Computed values

Ac2O2BrCl (P4mm) by MACE-MPA-0+D3(BJ) (machine-learned potential) => energy of mixing from AcOCl and AcOBr in the P4/nmm structure 6.503 meV/atom